Computed values

With RPBE//r2SCAN+rVV10, we obtain for the reaction O-Zr(NMe2)3* + H2 → O-ZrH(NMe2)2* + HNMe2 (co-reactant's ligand exchange; following O-H* + Zr(NMe2)4 → O-Zr(NMe2)3* + HNMe2; the grafted Zr is bonded to one O and one OH of the surface) on α-cristobalite SiO2(101) surface with 4.9 single silanol groups/nm² (slab area 1.63 nm² per cell) (remark: r2SCAN+rVV10 missed its lab check on barriers; the starting surface has a lower form) an activation barrier (from the adsorbed state) of 1.11 eV, a transition-state energy (relative to the separated reactants) of 1.15 eV, a reverse barrier (from the adsorbed products) of 0.94 eV and an overall barrier (largest rise from any state to a later one, desorption included) of 1.15 eV.

Calculations on La substituting for Hf adjacent to Ta substituting for Hf in hafnium oxide (HfO2) (Pca2_1, no. 29) (charge -3, spin 1/2, about C1 symmetry, nucleus: O with 1 Ta at 2.05 Å, 2 Hf at 2.07 Å and 1 La at 2.57 Å, 2.05 Å from the atom with the most spin) with PBEsol on HSE06 geometries (remark: the electron may be partly the host's own; the sign means little, as η is near 1) yield a quadrupole coupling eQVzz/h of ¹⁷O of -1.23 MHz.

Calculations on the reaction Ta(CH3)3(NH2)Cl2* → Ta(CH3)2(NH2)Cl2* + CH3* on N-terminated ε-TaN(10-11) with rev-vdW-DF2 (remark: this method puts whole depositions too far uphill; a bond is so stretched that an adsorbate may be little more than its pieces; a pose with a barely broken bond is lower) yield a reaction energy (each species adsorbed separately) of -2.18 eV.

Calculations on a substitutional Zn atom adjacent to C at an interstitial site in diamond cubic Si (μ_tot(q = -1) = 1 μB, μ_tot(q = -2) = 0 μB, q = -1 in a metastable atomic configuration) with hybrid DFT (HSE06) (remark: the same atoms are lower as another defect; such values missed their lab check) yield an emission width at 0 K (hole capture at charge -2) of 0.13 eV.

Calculations on the reaction Ru(cymene)(tmm)* → Ru(CH2C(CH)CH2)(cymene)* + H* on Ru(0001) precovered with 3.8 NH per nm² (1.59 nm² cell, cymene: p-cymene, tmm: trimethylenemethane) with optB88-vdW//rev-vdW-DF2 (remark: the same calculation in rev-vdW-DF2 missed its lab check on clean surfaces' barriers) yield an activation barrier from the adsorbed reactant of 0.49 eV.